Formula & Symmetry & Case & Method & Remark & Result \\
\hline
rutile SnO$_{2}$ & - & tin-site cadmium, charge 0, spin 1, about D2h symmetry, nucleus: Sn with 6 O at 2.06 Å, 3.72 Å from the atom with the most spin, mean of 4 alike & PBEsol on HSE06 geometries & the isotropic part lacks core polarization & isotropic ¹¹⁹Sn hyperfine coupling constant A$_{iso}$ 10.3 MHz; axial component b of the tin-119 hyperfine tensor (A∥ = A$_{iso}$ + 2b) -0.25 MHz \\
clean Pt(111) & - & ordered monolayer of the phosphonic acid C8H19O3P (R-PO(OH)2 → RPO3* + H2, R = octyl) & r2SCAN+rVV10 on rev-vdW-DF2 geometries & not checked against measurements; a small difference, which magnifies errors & incremental reaction energy per added molecule (3.75 → 4.28 nm⁻², negative if exothermic) -1.2 eV; incremental reaction energy per added molecule (4.28 → 5.00 nm⁻², negative if exothermic) -0.5 eV \\
bare TiSi$_{2}$ (001) substrate (C54 phase) & - & C atom (in C6MoO5; bonded to O and Mo; C-O 1.15 Å, C-Mo 2.05 Å; one of 4 alike) of reacted Mo(CO)6 (split into C6MoO5 (on Si and Ti) and O (on Si and Ti)), coverage 0.64 per nm² & RPBE ΔSCF on r2SCAN+rVV10 geometries & not checked against measurements; the thin slab distorts; the surface is metastable, as it has a lower form; other products may be lower & C 1s core-level shift (work function of the adsorbate-free surface added) with respect to C bound to O and Mo in gaseous molybdenum hexacarbonyl -3.49 eV \\
non-crystalline In-Zn oxide of metal composition In:Zn = 5:1 & - & O atom (bonded to 3 In and 1 Zn at 1.97 to 2.39 Å), defect-free, quenched sample 3 & r²SCAN & such values missed their lab check; a learned potential made the glass & ¹⁷O quadrupolar coupling constant C_Q -2.33 MHz; asymmetry parameter η of the electric field gradient tensor 0.30 \\
single copper adatom on Ru(0001) whose surface layer is a quarter Ag & - & - & transition-state theory on RPBE with PBEsol's prefactor & not checked against measurements; the added element's arrangement is assumed & Γ$_{hop}$ per path in the easiest direction at 25 °C 120000 s⁻¹; Γ$_{hop}$ per path in the easiest direction at 100 °C 3.4e+06 s⁻¹; Γ$_{hop}$ per path in the easiest direction at 250 °C 1.6e+08 s⁻¹ \\
luzonite Ga3AlAs4 & P-43m & Na on Ga's site, an ordered alloy & DD-RSH-CAM & - & r$_{min}$(Na–As), charge state q = 0 2.70 Å; Na displacement from the ideal lattice site, charge state 0 0.42 Å; r$_{min}$(Na–As), charge state q = -1 2.64 Å; Na displacement from the ideal lattice site, charge state -1 0.39 Å; r$_{min}$(Na–As), charge state q = -2 2.61 Å; Na displacement from the ideal lattice site, charge state -2 0.04 Å \\
dissociation of adsorbed CH$_{3}$CH$_{2}$I into adsorbed C$_{2}$H$_{5}$ and I on O-precovered Mo(110) (10.7 O atoms per nm²) & - & 1.12 nm² cell & rev-vdW-DF2 & this method missed its lab check on clean surfaces' barriers; the layer has a lower arrangement that the search missed; the barrier may be too high, as the path starts above the reactants' lowest state; the layer rearranges into a higher form than its reference, and a lower one may exist & E$_{a}$ from the adsorbed reactant 0.93 eV; E$_{a}$,rev (from separately adsorbed products) 2.28 eV; transition-state energy relative to that on the clean surface, both referenced to the gas phase 0.86 eV \\
Br/Si(111), coverage 11.7 Br nm⁻², adsorbed on the clean 2×2 adatom/rest-atom reconstruction & - & 1.53 nm² cell & r2SCAN+rVV10 & a rebuilt layer, which a real surface needn't reach; this coverage is unstable against its neighbours, or a lower structure was missed & mean net atomic charge (Bader) of added Br with 1 Si neighbors -0.67 e; mean bonded Br-Si interatomic distance, added Br attached to 1 Si 2.228 Å \\
a-InGaZnO$_{4}$ with OH (reconstructed), OH → Br at 6.9 nm⁻² & - & recoil ejection of InBr from the surface, kick along the outward normal to the group InBr as a whole, which has 3 In-O and 2 In-Br bonds to the surface and whose In lies 1.83 Å below the highest atom, 1.16 nm² cell at 0 K & r²SCAN & a learned potential made the glass & mean length of its In-O bonds to the surface before the kick 2.19 Å; mean length of its In-Br bonds to the surface before the kick 2.92 Å; intra-group In-Br bond length in the unkicked structure 2.48 Å; total Bader charge of the group before recoil 1.20 e; initial Bader charge of the In recoil atom 1.70 e; avg. Bader charge (bonded Br neighbors, pre-kick) -0.53 e \\
zinc blende Ge$_{0.5}$Si$_{0.5}$ & - & germanium-site cobalt, ordered model, neutral, 1 unpaired electron, 1e20 defects/cm³ & PBEsol (partly with r2SCAN force constants) + T-matrix and Boltzmann transport & the same calculation in r2SCAN missed its lab check; leaves out scattering by the defect's spin or reorientation; rough, as its electronic state depends on the k-points; the real, disordered material conducts heat much less well & lattice thermal conductivity κ$_{L}$ at 300 K in the mass-only approximation for defect scattering 104 W/(m K); LTC at 300 K with the defect modelled solely by changes in interatomic force constants 31.5 W/(m K) \\
AlN(10-10) with Al-NH$_{2}$ and N-H surface groups, one on each top Al and N atom & - & reaction N-AlMe2* + NH2 → N-AlMe(NH2)* + Me (ligand's substitution by a radical; following N-H* + AlMe3 → N-AlMe2* + CH4; the grafted Al is bonded to one N and one NH2 of the surface), 0.93 nm² cell & rev-vdW-DF2//r2SCAN+rVV10 & not checked against measurements & energy barrier measured from the adsorbed state 0.83 eV; transition-state energy relative to the separated reactants 0.45 eV; E$_{a}$,rev (from adsorbed products) 1.89 eV \\
initially clean Ag(111) after adsorption of 4.6 S atoms per nm² & - & 0.86 nm² cell & r2SCAN+rVV10 & a rebuilt layer, which a real surface needn't reach & mean net atomic charge (Bader) of added S with 4 Ag neighbors -0.63 e; mean bonded S-Ag interatomic distance, added S attached to 4 Ag 2.518 Å \\
(101)-oriented alpha-cristobalite SiO$_{2}$ with 4.9 Q3 Si-OH surface sites per nm² & - & band of the bend of OH bonded to Si (the higher in wavenumber of 2 such; one mode per cell) at the reacting site before the step O-Ru(C5H5)* + H2O + H2O → O-Ru(OH)* + CpH + H2O (earlier: RuCp2 binds at O-H and loses Cp as CpH), 1.6 nm² cell & rev-vdW-DF2 & such values missed their lab check in r2SCAN+rVV10 & harmonic frequency ω 1037 cm^-1 \\
ferroelectric SrBi$_{2}$Ta$_{2}$O$_{9}$ & - & interstitial manganese atom & r²SCAN & - & QTAIM charge of the Mn atom with the defect in the +1 charge state 1.40 e \\
non-crystalline In-Ga oxide of metal composition In:Ga = 2:1 & - & In atom (with a share of the trapped electrons; neighbours O at 2.12, 2.19, 2.20 and 2.27 Å; nearest metal In at 2.77 Å; 3.79 Å from the defect) at interstitial H (charge -1; as a hydroxyl; nearest metals In at 2.4 Å, In at 2.5 Å, In at 2.5 Å, In at 2.6 Å and Ga at 3.0 Å) & LAK ΔSCF on r2SCAN geometries & not checked against measurements; a learned potential made the glass; metals trap two of the electrons, and in HSE06 such forms are almost never as stable as charge +1; includes a lasting rearrangement of the glass; without the cell's charged background, about 0.2 eV higher per unit of positive charge & In 3d binding energy relative to the average for indium in the defect-free film -0.56 eV \\
the reactant complex of the gas-phase abstraction Al(CH3)3 + CF3 → Al(CH2)(CH3)2 + CHF3 & - & doublet & PBE0-D3(BJ)//ωB97X-D3(BJ) & not checked against measurements & H$_{rel}$ (298 K, separated reactants as zero) -13.3 kJ mol⁻¹ \\
SiC & No. 186 & Si-site P impurity at the basal 90° Shockley partial dislocation with C core, 4H polytype, Burgers vector 1/3⟨1-100⟩, line along ⟨11-20⟩, glide plane (0001), core structure: glide set, with the single-period reconstruction, one defect per 12.3 Å of line & HSE06 on r2SCAN geometries & the same calculation in r2SCAN missed its lab check in Si; the clean core has a lower form, which was corrected for & E$_{b}$ to the dislocation (q = +1, E$_{b}$ > 0 attractive) 0.32 eV \\
V$_{2}$AlC & No. 194 & $\mathrm{B_{i}}$ migration, in the slowest direction, along [001] & r2SCAN+rVV10 + harmonic transition-state theory on rescaled r2SCAN geometries and vibrations & not checked against measurements; most of the impurity would be trapped at vacancies, so a measured diffusivity would be lower & base-10 logarithm of the diffusivity D (m²/s) at 100 °C -44.2; base-10 logarithm of the diffusivity D (m²/s) at 400 °C -27.0; base-10 logarithm of the diffusivity D (m²/s) at 800 °C -19.1; activation energy for diffusion from the Arrhenius slope at 400 °C 2.84 eV; common logarithm of the diffusion frequency factor D₀ in m²/s at 400 °C -5.8 \\
Rh & No. 225 & (111) cleavage through a layer of substitutional Mo on Rh sites, 4.0 Mo per nm² or 1 per 4 primitive cells of the plane, neutral cell, cut between atomic planes 2.19 Å apart & r²SCAN & r2SCAN probably overstates the clean faces' magnetism & decohesion energy for complete rigid separation 4.959 J/m² \\
Ni(tmeda)Cl2 adsorbed on Al-terminated Ni2Al3(10-11) & - & tmeda: tetramethylethylenediamine & r2SCAN+rVV10//rev-vdW-DF2 & the same calculation in rev-vdW-DF2 missed its lab check; may be bound too weakly, as this method favours another spin & adsorption energy ΔE$_{ads}$ (exothermic negative) -4.47 eV; ΔE$_{f}$ (vs. Ni(s), CH$_{4}$(g), NH$_{3}$(g), HCl(g), H$_{2}$(g)) 0.61 eV \\
the gas-phase dissociative ionization e⁻ + Co(vtms)(CO)(NO) → Co(vtms)(CO) + NO⁺ + 2 e⁻ & - & vtms: vinyltrimethylsilane & r2SCAN-D4//ωB97X-D3(BJ) & not checked against measurements & 0 K thermochemical threshold energy 12.06 eV \\
5-layer stack of H-MoTe2 in AbA BcB CaC BcB CaC stacking & - & sites lettered from the bottom, anions in capitals & r2SCAN+rVV10 & not checked against measurements & interlayer binding energy per van der Waals gap 21.64 meV/Å²; potential step ΔV (upper minus lower vacuum) -105.7 mV; 2D electric polarization along the upward surface normal -0.936 pC/m \\
ordered Hf$_{0.5}$Zr$_{0.5}$O$_{2}$ & No. 7 & tungsten–hydrogen complex ($\mathrm{W_{Hf}}$–$\mathrm{H_{i}}$), polar orthorhombic phase, Hf and Zr in alternate (001) planes, charge -1, spin 1, about C1 symmetry, nucleus: Hf with 7 O at 2.04 to 2.28 Å, 3.34 Å from the atom with the most spin & PBEsol on HSE06 geometries & hardly checked against measurements for such a metal; the isotropic part lacks core polarization & A$_{iso}$(¹⁷⁷Hf) 5.35 MHz; ¹⁷⁷Hf dipolar HFC A$_{dip}$ (A∥ = A$_{iso}$ + 2A_dip) 0.31 MHz \\
gas-phase proton-transfer reaction B(CH$_{3}$)(OCH$_{3}$)$_{2}$ + CH$_{3}$OH → B(OCH$_{3}$)$_{3}$ + CH$_{4}$ & - & - & PBE0-D3(BJ)//ωB97X-D3(BJ) & the same calculation in ωB97M-V missed its lab check on activation energies & Δ‡H at 298 K (singlet PES, referenced to separated reactants) 128.9 kJ mol⁻¹ \\
CuAu-type In$_{0.5}$Ga$_{0.5}$As & - & hydrogen–hydrogen complex ($\mathrm{H_{i}}$–$\mathrm{H_{i}}$), In and Ga in alternate (001) planes (the real alloy is mostly random), charge 0, Cs symmetry, local vibrational mode: the 4th highest of 4, mainly a rattling of the whole H2 molecule & r²SCAN & - & harmonic frequency ω 607 cm^-1; harmonic wavenumber with deuterium substituted for both of the defect's hydrogen atoms 434 cm^-1 \\
interstitial oxygen near the interface between amorphous ZrO$_{2}$ and the underlying amorphous Al$_{2}$O$_{3}$ & - & 2.6 Å into the amorphous Al2O3 from interface 2, bonded to 2 Al + 1 O at charge +2, bonded to 3 Al at charge -2, Fermi level at the VBM of amorphous ZrO2, against O2 molecules & HISS & one site in one model; the defect moves or rebonds away from this site; its depth differs with its charge; not checked against measurements & formation energy (q = -1) 3.84 eV \\
fluorinated alpha-Al$_{2}$O$_{3}$(0001), 15.3 F/nm² & - & ligand transfer F* + SiFCl3 → Cl* + SiF2Cl2, which hands Cl to a top Al atom (originally bonded to 3 O and 3 F), 1.37 nm² cell & RPBE//r2SCAN+rVV10 & not checked against measurements; a surface atom is also pulled from its site; the product has a lower form & overall reaction energy, separated reactants to separated products 1.91 eV; product desorption energy -0.36 eV \\
the reaction CH3CH(CH2)NCCH3* → CH3C(CH2)NCCH3* + H* on Co/Si-terminated CoSi2(110) & - & - & r2SCAN+rVV10//rev-vdW-DF2 & the same calculation in rev-vdW-DF2 missed its lab check & E$_{a}$ from the adsorbed reactant 0.96 eV \\
SiH$_{3}$(NiPr$_{2}$) on hydroxylated wz-ZnO(0001) with 5.6 nm⁻² bridging OH & - & coverage 0.92 per nm², reacted: split into SiC6H16N (on O) and H (on Zn), 1 Si-H bond opened & rev-vdW-DF2//r2SCAN+rVV10 & not checked against measurements; the slab has an unscreened polarization field; other products may be lower & ΔE$_{ads}$, reactive, from the gas phase (exothermic < 0) -1.88 eV \\
AlSb (space group F-43m) doped with 2.7×10²⁰ cm⁻³ Te occupying 1.56% of the Sb sublattice & - & periodic array of neutral dopants, at the undoped r2SCAN+rVV10 lattice, no spin-orbit coupling & r²SCAN & the same calculation in HSE06 missed its lab check & Fermi level position with respect to the valence band edge (E$_{F}$ − E$_{v}$) 1.571 eV; optical m* for n-type carriers 0.394 m₀; plasma energy E$_{p}$ without background dielectric screening 0.967 eV \\
gaseous TaCl2(OEt) & - & name: dichloro(ethoxo)tantalum & binary-encounter-Bethe (BEB) theory on G0W0 levels//ωB97X-D3(BJ) & not checked against measurements; spin-contaminated & electron-impact total ionization cross section (TICS) at 50 eV 18.9 Å²; electron-impact total ionization cross section (TICS) at 70 eV 19.7 Å²; electron-impact total ionization cross section (TICS) at 100 eV 19.0 Å²; electron-impact total ionization cross section (TICS) at 200 eV 14.9 Å²; electron-impact total ionization cross section (TICS) at 500 eV 8.66 Å²; electron-impact total ionization cross section (TICS) at 1000 eV 5.23 Å² \\
MgO & Fm-3m & Ti on Mg's site, charge +1, spin 1/2, about D4h symmetry, nucleus: Mg with 6 O at 2.08 to 2.13 Å, 3.0 Å from the atom with the most spin, mean of 4 alike & r2SCAN on HSE06 geometries & the isotropic part lacks core polarization & isotropic HFCC of magnesium-25 -0.61 MHz; anisotropic ²⁵Mg hyperfine coupling constant b (A∥ = a + 2b) -0.15 MHz \\